First-principles data

ωB97M-V//ωB97X-D3(BJ) gives the gas-phase dissociative ionization e⁻ + ZnMe(nPr) → Zn(nPr)⁺ + CH3 + 2 e⁻ (remark: not checked against measurements) a thermochemical reaction threshold ΔE(0 K) of 9.96 eV.
RPBE gives Cu (fcc) sigma-3 (112)[1$\bar{1}$0] symmetric tilt grain boundary containing B (areal solute density 1/0.63 nm⁻²) (remark: only its sign in r2SCAN was checked against measurements) a solute-induced change in the work of separation per solute atom in the Rice-Wang model, lowest-energy site on either fracture surface (negative = embrittling) of 0.38 eV.
RPBE on rescaled r²SCAN geometries predicts that a free-standing 0.43 nm diameter [100] nanowire of Rh (space group Fm-3m) (4 atoms per repeat) (remark: this method missed its lab check on elements' work functions) has a work function Φ of 3.93 eV.
ωB97M-V//r²SCAN+rVV10 gives NH$_{3}$ on the unpassivated (111) face of bixbyite-phase Y$_{2}$O$_{3}$ (molecular adsorption, coverage 0.52 nm⁻²) an adsorption energy E$_{ads}$ (negative = exothermic) of -1.00 eV.
r²SCAN+rVV10 gives wurtzite AlN with In on 16.7% of the cation sites ((0001) film at -1% biaxial strain, one quasi-random Al40In8N48 cell, uniform polarization reversal through the layered hexagonal structure) an average volume per cation in the transition-state structure of 20.34 Å^3, a lattice parameter ratio c/a of the transition-state structure of 1.517 and a computed band gap E$_{g}$ (at the transition state) of 3.02 eV.
r²SCAN+rVV10 predicts that an antiparallel bilayer of HfSe2 with its upper layer shifted 1/6 of the cell's long diagonal from AbC CbA stacking (under a vertical pressure of 1 GPa, sites lettered from the bottom, anions in capitals, AbC AcB is at 1/3) (remark: not checked against measurements) has an energy (enthalpy) with respect to AbC AcB stacking of 62.51 meV per unit cell, a van der Waals gap (distance between facing atomic planes) of 3.332 Å and an electrostatic potential offset between vacuum plateaus (top minus bottom) of 17.4 mV.
B3LYP-D4/C-PCM predicts that the second transition state of W-O bond rupture in the wet etching of WO$_{3}$ by aqueous H$_{2}$PO$_{4}$⁻ (cluster model WO$_{2}$(OH)-OWO$_{2}$OH) (3 further explicit waters, etchant at 1 mol/L, a path on which the metal first binds the new group; at this point: W-O breaks) has a W–O distance to the leaving group of 3.264 Å and a magnitude of the imaginary wavenumber of 49 cm^-1.
r²SCAN+rVV10 predicts that the etch step (*Si)2(*SiF)Si• + HF(g) → (*Si)2(*SiF)SiF + H(g) (the dangling bond taking F from HF) on Si(100)-(2×1) slab fully F-capped at the dimers, one F per dimer atom (periodic surface cell, 1.18 nm² in area) (remark: not checked against measurements) has a reaction energy ΔE = E(separated products) − E(separated reactants) of 0.24 eV.
RPBE//rev-vdW-DF2 gives *CHCHO → *C$_{2}$H$_{2}$ + *O over Ru(10$\bar{1}$1) (remark: not checked against measurements) a reaction energy for separately adsorbed reactants and products of -0.99 eV.
r²SCAN+rVV10 on rescaled PBEsol geometries predicts that a (3 3 5)-oriented surface of titanium nitride (TiN) (space group Fm$\bar{3}$m) (unreconstructed stepped surface with N-terminated (111) terraces, edge termination ranked second in stability by PBEsol at midpoint chemical potentials, minimum coordination number 3 (on Ti), N-deficient by 1.3 atoms per period vs. bulk and terraces) (remark: not checked against measurements; a single point with large forces left, so relaxing it would change the energy; run without spin, though a magnetic state lies lower) has a surface energy per unit area (chemical potentials midway between the pure elements' limits) of 3.32 J/m2.
r2SCAN predicts that O-vacancy defect near the interface between Si$_{4}$O$_{5}$N$_{2}$ and Si(001) (depth 1.5 Å from interface 1 into amorphous Si$_{4}$O$_{5}$N$_{2}$, site bonded to 2 Si, E$_{F}$ at VBM(Si), relative to gas-phase O$_{2}$ molecules) (remark: one site in one model; not checked against measurements) has a ΔH$_{f}$ (q = 0) of 5.40 eV.
HSE06 predicts that the F–H complex (F$_\text{i}$–H$_\text{i}$) in monoclinic hafnium oxide (space group P2$_{1}$/c) (lowest-energy configuration for each charge state) (remark: the supercell may bias an open shell's anisotropy; not checked against measurements) has a P$_{min}$ (q = +1, E$_{F}$ at VBM), lowest principal value of the elastic dipole tensor P$_{ij}$ (P > 0 for expansion) of -0.7 eV, a middle of the three eigenvalues of the elastic dipole P, charge state q = +1, Fermi level pinned at the VBM, P > 0 for expansion of 3.2 eV and a most positive principal value of the elastic dipole tensor for charge state +1, Fermi level pinned at the VBM (positive for an expansive defect) of 9.5 eV.
transition-state theory on r²SCAN+rVV10 (no better than guessing on published processes) gives the initial uptake of MoO2Cl2 with no inhibitor on bare Mo(110) versus hydroxylated monoclinic HfO2(-111), with 2.3 terminal OH and 2.3 bridging OH per nm² (P$_{prec}$ = 10 Pa) (remark: this method missed its lab check on sticking probabilities; first steps on ideal surfaces, not a film's selectivity; this approach missed its lab check on selectivity; uptake on Mo(110) may be too high) a log10 of the uptake rate on Mo(110) over that on crystalline HfO2 (250 °C) of 0.0, a log10 of the uptake rate on Mo(110) over that on crystalline HfO2 (400 °C) of 0.0 and a log10 of the uptake rate on Mo(110) over that on crystalline HfO2 (550 °C) of 0.0.
r²SCAN+rVV10 gives a wurtzite-structured AlN(0001) thin film with boron-terminated TiB$_{2}$(0001) top and bottom electrodes shorted together (film thickness 8 cation planes, AlB$_{2}$-type TiB$_{2}$ electrodes strained to the film, sharp interfaces, single domain, plane index increasing in the direction of P) (remark: not checked against measurements) a LDOS at E$_{F}$ (cation plane 1) of 0.0018 per eV per cation, a LDOS at E$_{F}$ (cation plane 2) of 0.00011 per eV per cation, a LDOS at E$_{F}$ (cation plane 3) of 1.1e-05 per eV per cation, a LDOS at E$_{F}$ (cation plane 4) of 2.7e-06 per eV per cation, a LDOS at E$_{F}$ (cation plane 5) of 7.8e-06 per eV per cation and a LDOS at E$_{F}$ (cation plane 6) of 6.8e-05 per eV per cation.
r²SCAN+rVV10 predicts that rocksalt GaN co-doped with 8.33% Mg on the cation sublattice and 8.33% O on the anion sublattice (zero stress, one Ga$_{44}$Mg$_{4}$N$_{44}$O$_{4}$ special quasirandom structure (SQS)) has an effective coordination of O atoms of 5.9 and a mean bond distance of O to its bonded neighbours of 2.141 Å.
scalar-relativistic r²SCAN gives a single gas-phase pair of neutral Ti and Sb atoms (lowest-lying state found, unrestricted orbitals) a number of excess majority-spin electrons at a distance of 0.25 Å of 3, a number of excess majority-spin electrons at a distance of 0.35 Å of 1, a number of excess majority-spin electrons at a distance of 0.4 Å of 1, a number of excess majority-spin electrons at a distance of 0.45 Å of 1, a number of excess majority-spin electrons at a distance of 0.5 Å of 1 and a number of excess majority-spin electrons at a distance of 0.6 Å of 1.